Calculated properties

| Formula | Symmetry | Method | Result |
|---|---|---|---|
| CrF6Yb | R-3 | r²SCAN+U | local magnetic moment on Yb -0.95 Bohr magnetons; local magnetic moment on Cr 2.40 Bohr magnetons |
| PtSc6Se2 | P-62m | DFT-r2SCAN | local magnetic moment on Pt 0.03 Bohr magnetons |